Computed values

Calculations on substitutional Si on the Ge site (SiGe) in CoNi$_{5}$Ge$_{2}$ (Pbam, no. 55) (1/8 substitution) with LDA yield an electronic DOS in a window of about ±0.4 eV centered on the Fermi energy of 0.957 states/eV per atom, a spin polarisation near the Fermi level of -17.11 %, a net spin magnetisation per cell of 3.407 μ_B and a maximum spin magnetic moment on a single atom of 0.415 μ_B.
Calculations on a neutral vacancy on the P sublattice (VP) (site 3 of 3) in Al$_{2}$B$_{2}$P$_{3}$Sb (R3m, no. 160) (32 atoms/cell) with B1WC yield a net spin magnetisation per cell of 1 μ_B and a maximum spin magnetic moment on a single atom of 0.310 μ_B.
With GAM, we obtain for the Ge$_{3}$Te$_{4}$ (010) surface (C2/m, no. 12) (film thickness 9.9 Å) a calculated electronic band gap of 0.0 eV.
Calculations on Li substituting for Pt (next to 3 Pt and 3 Te) in mitrofanovite Pt3Te4 (R-3m) (1 in 12) with r2SCAN yield a cell length a of 4.033 Å, a c of 36.44 Å, a ⟨d$_{NN}$⟩ (dopant site, 6-fold coordination) of 2.740 Å and a relative change in volume per atom of -0.175 %.
Calculations on substitutional As on the Te site (AsTe) (site 2 of 3) in Pb$_{2}$SeTe (Pm, no. 6) (1/6 substitution) with r2SCAN+rVV10 (remark: doubtful) yield a substitution energy E$_{sub}$ of 1.1 eV.
With r2SCAN, we obtain for Ba$_{3}$Gd$_{4}$O$_{9}$ (R3, no. 146) a maximum spin magnetic moment on a single atom of 6.909 μ_B.
Calculations on a neutral vacancy on the Al sublattice (VAl) in MgSc$_{2}$Ru$_{4}$Al (P4/mmm, no. 123) (32 atoms/cell) with HSE06 yield an electronic DOS in a window of about ±0.4 eV centered on the Fermi energy of 0.403 states/eV per atom.
With rVV10, we obtain for Hf$_{4}$Se$_{5}$Te$_{3}$ (Pm, no. 6) a cell volume per atom of 28 Å^3/atom.